First-principles data

rock-salt yttrium arsenide; r2SCAN; root-mean-square Fermi speed ⟨v_F²⟩^(1/2) 6.02 10⁵ m/s; ħω_p,a 1.72 eV; ωp (E ∥ b) 1.72 eV; Drude plasma frequency for E ∥ c 1.72 eV
Au1 Mg1 Zn1 (Cmcm); r2SCAN; root-mean-square Fermi speed ⟨v_F²⟩^(1/2) 10.71 10⁵ m/s; ħω_p,a 7.97 eV; ωp (E ∥ b) 5.30 eV; Drude plasma frequency for E ∥ c 7.47 eV